Within GGA-PBEsol, Al2GaIn2P5 [C2, No. 5] is found to have a mean distance from the P site to its 4 nearest neighbours of 2.434 Å.